DFT results

- [Sn(C2H4NO2)(OH)4]⁻(aq), octahedral, singlet, ligand bound by 1 amine N and 1 carboxyl O; ligand, in any protonation state: glycinate: ωB97M-V/SMD//B3LYP-D4 with no outer waters Sn partial atomic charge (IAO) 1.91 e, net IAO partial charge on the bound glycinate -0.49 e, IAO group charge averaged over the hydroxide ligands -0.61 e, IAO charge on the most positive H 0.383 e
- [Sn(NH2OH)(H2O)4]²⁺ in aqueous solution, roughly square pyramidal, singlet, ligand bound by 1 O on N, protonated at amine N; ligand, in any protonation state: hydroxylamine: ωB97M-V/SMD//B3LYP-D4 with no outer waters Sn partial atomic charge (IAO) 1.20 e, q_IAO(NH2OH ligand) 0.26 e, mean net charge per inner-sphere water molecule in the intrinsic atomic orbital basis 0.14 e, IAO charge on the most positive H 0.435 e